Simulation summary

Compound; System; Theory; Remark; Result
1.5% biaxially compressed Al(111); -; r2SCAN+rVV10; -; vacuum work function 4.22 eV
Al–F bond cleavage in Al(CH3CH(CH2)CH3)2F* to give Al(CH3CH(CH2)CH3)2* and F* on the Al-terminated (100) surface of NiAl; -; harmonic transition-state theory on optB88-vdW//rev-vdW-DF2; the same calculation in rev-vdW-DF2 missed its lab check on barriers; "log10 of the rate constant of the forward reaction in s⁻¹ at 200 °C 7.7; log10 of the rate constant of the forward reaction in s⁻¹ at 300 °C 8.6; log10 of the rate constant of the forward reaction in s⁻¹ at 400 °C 9.3; base-10 logarithm of the per-site reverse rate constant in s⁻¹ at 300 °C and unit coverages 9.1; log10 of the reaction probability per gas-surface collision at 300 °C 0.0"
AlN; point defect Ag_Al, charge 0, spin 1, about C1 symmetry, nucleus: N with 3 Al at 1.88 Å and 1 Ag at 2.17 Å, 3.42 Å from the atom with the most spin; hybrid DFT (HSE06); -; p contribution to the site's PAW-sphere spin magnetisation 0.291 electrons
Co(CO)3(NO)* ⟶ Co(CO)3* + NO* on Co/Si-terminated CoSi(100) with an I areal density of 4.3 atoms per nm²; supercell area of 1.17 nm²; harmonic transition-state theory on optB88-vdW//rev-vdW-DF2; "the same calculation in rev-vdW-DF2 missed its lab check on clean surfaces' barriers; any barrier to entering the layer is left out; may be too fast, as any rise to the separated fragments isn't counted"; log10 of the reactive sticking coefficient at 300 °C, neglecting site blocking by the layer 0.0
hydroxylated (0001) face of La2O3 in the hexagonal phase with an areal density of 10.0 OH per nm²; "band of the bend of OH bonded to Hf and two La (the lower in wavenumber of 2 such; one mode per cell) at the reacting site after the step O-H* + O-HfCl3* → (O)2HfCl2* + HCl (earlier: HfCl4 binds at O-H and loses Cl as HCl), 1.2 nm² surface cell"; r2SCAN+rVV10; "not checked against measurements; one of several forms of this termination; the product may have lower forms"; out-of-plane IR intensity per cell 6.3 km/mol
initially bare cubic TaN(100), then modified (added F: 2.6 per nm²); recoil ejection of F from the surface, outward normal impulse on an outermost fluorine atom bound to 1 surface tantalum atom, recoil energy 6.326 eV, one trajectory in a 0.77 nm² simulation cell at 0 K; r2SCAN molecular dynamics; the fragment may still share charge with the slab where its flight was stopped; "height of the F atom above its initial position at 6.99 fs 0.54 angstrom; height of the F atom above its initial position at 15.15 fs 1.07 angstrom; height of the F atom above its initial position at 23.18 fs 1.51 angstrom; height of the F atom above its initial position at 34.36 fs 2.04 angstrom; height of the F atom above its initial position at 46.91 fs 2.58 angstrom"
freestanding ZrO2 membrane with (010) faces and 6 cation layers, derived from the antipolar orthorhombic Pbca polymorph; 5 adsorbed H2O per face per 51 Å² surface unit cell, indices based on a 10.1 × 5.3 × 5.1 Å unit cell; r2SCAN on r2SCAN+rVV10 geometries; "the same calculation in r2SCAN+rVV10 missed its lab check; the bare film is only metastable"; average adsorption energy E_ads per H2O molecule, referenced to the clean slab (negative if favourable) -1.278 eV
SiMe3Cl adsorbed on diamond(111), with one H on each top C atom; molecular adsorption, coverage 1.14 nm⁻²; r2SCAN+rVV10; -; "net charge of the adsorbed species by Bader partitioning -0.02 e; E_vac(after adsorption) − E_vac(before adsorption) -0.37 eV"
a-SiO2 (4.1 OH/nm²); "loss peak (mostly the Si-O stretch of O bonded to Hf and Si; the higher in wavenumber of 2 such) in the infrared difference spectrum (after less before, reacting groups only, field normal to the surface, 20 cm-1 line width) of the step (O)2HfCl2* + H2O → (O)2HfCl(OH)* + HCl (earlier: HfCl4 binds at O-H and loses Cl as HCl, then the grafted group loses Cl as HCl to another O-H), 1.5 nm² surface cell"; r2SCAN+rVV10; "not checked against measurements; one small patch, and a learned potential made the glass; the product may have lower forms"; per-cell reduction in infrared intensity I_IR, from peak height as a single-line equivalent 170 km/mol
reaction 5 Al(CH3CH(CH2)CH3)3(g) + TiI4(g) → TiAl(s) + 4 Al(CH3CH(CH2)CH3)2I(g) + 7 CH3C(CH2)CH3(g) + 7/2 H2(g); -; CCSD(T) with measured sublimation enthalpies and rev-vdW-DF2's formation energy of the solid; -; reaction enthalpy ΔH at T = 298 K 3.05 eV
the reaction Rh(MeCp)(chd)(g) + 12 HCOOH(g) → Rh(s) + 24 CO(g) + 39/2 H2(g); chd: 1,3-cyclohexadiene; rev-vdW-DF2; this method missed its lab check, putting depositions too far uphill; "reaction energy (electronic) 29.35 eV; reaction free energy at 200 °C with each gas at 1 bar 3.98 eV; reaction free energy at 300 °C with each gas at 1 bar -0.25 eV; reaction free energy at 400 °C with each gas at 1 bar -4.50 eV"
hydroxylated β-Ga2O3(010) at a terminal OH coverage of 5.8 nm⁻² and a bridging OH coverage of 5.8 nm⁻²; "surface Ga atom (bonded to 3 O, and to N of the adsorbate; 1.6 Å below the adsorbate-free surface's top heavy atom) beside the adsorbed product of the step OH* + N2H4 → NHNH2* + H2O, surface concentration Γ = 0.73 nm⁻²"; PBEsol ΔSCF on r2SCAN+rVV10 geometries; "its lab check passed, but had no case like this; the product may have lower forms"; ΔE_B(Ga 2p3/2) relative to the substrate line -0.05 eV
N_Si + H near the SiO2/Si(001) interface (model 2); 3.1 Å from interface 1 on the Si side; DFT (r2SCAN); "one site in one model; not checked against measurements"; defect passivation energy with chemical potentials set by H2 molecules (Fermi energy at Si midgap, negative if exothermic) -0.81 eV
adsorbate-free, SrO-terminated (001) slab of tetragonal SrTiO3; etch step CF3I(g) → CF3 (on 1 O and 2 Sr) + I (on 2 Sr), with the surface's Ti-O, Sr-O and Sr-O parted (CF3I breaking its C-I bond), 1.21 nm² supercell; transition-state theory on ωB97M-V//r2SCAN+rVV10; not checked against measurements; "log10(rate/s⁻¹) per free site, from the gas at 1 Torr and 250 °C -9.8; log10(rate/s⁻¹) per free site, from the gas at 1 Torr and 600 °C -5.0; log10 of the rate coefficient in s⁻¹ for crossing the activation barrier from the adsorbed state, 25 °C -19.9; log10 of the rate coefficient in s⁻¹ for crossing the activation barrier from the adsorbed state, 250 °C -5.8; log10 of the rate coefficient in s⁻¹ for crossing the activation barrier from the adsorbed state, 600 °C 1.7"
amorphous Si3N4 terminated with 4.3 F and 4.3 NH per nm²; "N atom (bonded to 2 C and Hf; one of 3 alike) of intact adsorbed Hf(NMe2)4, surface concentration Γ = 0.86 nm⁻²"; r2SCAN ΔSCF on r2SCAN+rVV10 geometries; "not checked against measurements; one small patch, and a learned potential made the glass; the surface is metastable, as it has a lower form"; "ΔE_B(N 1s) vs. N bonded to 2 C and 1 Hf in Hf(NMe2)4(g) -0.10 eV; initial-state component of the N 1s XPS chemical shift with respect to N bonded to 2 C and Hf in gaseous tetrakis(dimethylamido)hafnium 0.79 eV; ΔBE_final-state(N 1s) vs. N bonded to 2 C and Hf in Hf(NMe2)4(g) -0.89 eV"
V_N defect in the interface region of SiO2 on GaN(1-100); 0.5 Å into the GaN from interface 1, total charge +1, reaction: the N vacancy + H2 → 2 H on its cations; DFT (r2SCAN); "one path at one site in one model; may include a change elsewhere in the stack; only one step of a longer route, starting from an intermediate; not checked against measurements"; "activation barrier in the forward direction 0.27 eV; reverse activation energy 1.55 eV; energy of the final state relative to the initial state -1.28 eV"
reaction Co(acac)3(g) + 2 SiH4(g) → CoSi2(s) + 9/2 C2H2(g) + 6 CO(g) + 10 H2(g); acac: acetylacetonate; r2SCAN+rVV10//rev-vdW-DF2; this method missed its lab check, putting depositions too far uphill; "reaction energy (electronic) 21.21 eV; reaction free energy at 200 °C with each gas at 1 bar 6.98 eV; reaction free energy at 300 °C with each gas at 1 bar 4.48 eV; reaction free energy at 400 °C with each gas at 1 bar 1.97 eV"
interstitial oxygen near the interface between amorphous Al2O3 and bixbyite In2O3(001); 2.7 Å into the amorphous Al2O3 from interface 2, bonded to 1 Al + 1 In + 1 O at charge +2, bonded to 2 Al + 2 In at charge -2, Fermi level at the VBM of bixbyite In2O3, against O2 molecules; HISS; "one site in one model; not converged with the cell's size; its depth differs with its charge; not checked against measurements"; defect formation energy in charge state +2 -2.75 eV
short-circuited Cr(001)/PbZr0.5Ti0.5O3(001)/Cr(001) capacitor with a tetragonal P4mm film; 16 cation planes thick, ending in (Zr,Ti)O2 below and PbO above, ordered alloy, bcc Cr strained to fit the film, abrupt single-domain model, polarized toward the top interface; LDA on r2SCAN+rVV10 geometries; "the same calculation in HSE06 missed its lab check; sensitive to spin; a band edge may be pinned at the Fermi level"; "E_C − E_F at the interface that the polarisation points away from 0.32 eV; electron barrier Φ_e at the interface with positive bound polarization charge 0.20 eV; φ_Bp at the interface where P points from the electrode into the film 2.02 eV; E_F − E_V at the interface that the polarisation points towards 2.14 eV"
Mo(CH2CHCH2)4* dissociation into Mo(CH2CHCH2)3* and CH2CHCH2* on H-precovered Mo(110) (11.4 H/nm²); supercell area of 1.75 nm²; rev-vdW-DF2; -; "Mo–C distance in the transition state, breaking bond 2.78 angstrom; magnitude of the TS imaginary frequency with the slab atoms held fixed 45 1/cm; Bader charge on the adsorbate in the transition state (net) -1.48 e; change in forward activation energy on including zero-point energy -0.02 eV"
SiH(CH3)3 adsorbed on Ru(0001) with an O precoverage of 9.8 nm⁻²; supercell area of 1.02 nm²; rev-vdW-DF2; -; "net charge of the adsorbed species by Bader analysis 0.27 e; adsorption-induced work function change -1.17 eV; wavenumber of the stiffest harmonic adsorbate mode 3037 1/cm"
Al2O3(0001) (α phase, clean surface); O atom (bonded to C, and to Al of the surface) of intact adsorbed HCHO, surface concentration Γ = 0.73 nm⁻²; PBEsol ΔSCF on r2SCAN+rVV10 geometries; -; "BE(O 1s) relative to E_vac of the surface prior to adsorption (single-line experimental calibration) 536.28 eV; ΔE_B(O 1s) relative to the substrate line 0.82 eV"
step AlCl3(ad) + [Co(tmeda)Cl2](ad) → AlCl4(ad) + [Co(tmeda)Cl](ad) at the Al/Co-terminated (110) face of CoAl; tmeda: tetramethylethylenediamine; RPBE//rev-vdW-DF2; "this method puts whole depositions too far uphill; may include the slab's own magnetism; a bond is so stretched that an adsorbate may be little more than its pieces"; ΔE_r (each adsorbed species calculated separately) -0.73 eV
Sn-doped BAs (F-43m, 6.25% of B sites substituted, 2.3×10²¹ cm⁻³); neutral dopants in a periodic supercell, undoped r2SCAN lattice parameters, without SOC; LAK on r2SCAN geometries; "the same calculation in HSE06 missed its lab check; the Fermi level is uncertain"; E_F − E_V 1.892 eV